Simulation summary

When Ta6W5Co (space group Immm) is calculated with r2SCAN meta-GGA, the incompressibility is 252 GPa. We ran PET-OMat-S (machine-learned potential) on orthorhombic Nb₂Ni (space group Fmmm) (constrained to the Nb₂Pd lattice) and found that its incompressibility is 122 GPa. When orthorhombic Ag₇Al (space group Fmmm) is calculated with GFN1-xTB (tight binding), the incompressibility is 101 GPa. When Fe2Te3O12 (space group P21/c) is calculated with GGA-PBEsol (remark: not the ground state), the incompressibility is 31 GPa. When rhombohedral In₅Ga₂N₇ (space group R3m) is calculated with r2SCAN meta-GGA, the incompressibility is 150 GPa. When tetragonal Li₂MgCdSb₂ (space group P-4m2) is calculated with DFT-LDA, the incompressibility is 45 GPa. We ran SevenNet-0+D3(BJ) (machine-learned potential) on triclinic Cd₄ZnHgS₆ (space group P1) and found that its incompressibility is 60 GPa. When hexagonal ScZnGa (space group P-62m) is calculated with PET-OMat-S (machine-learned potential), the incompressibility is 76 GPa. We ran SevenNet-0 (machine-learned potential) on tetragonal Au₄Ag₅ (space group I4/mmm) and found that its incompressibility is 108 GPa. When monoclinic HfTiS₂Se₂ (space group P2/m) is calculated with rev-vdW-DF2, the incompressibility is 37 GPa. We ran SevenNet-0 (machine-learned potential) on triclinic BaGa (space group P-1) and found that its incompressibility is 20 GPa. When ScCr5 (space group C2/m) is calculated with MACE-MPA-0 (machine-learned potential), the incompressibility is 154 GPa.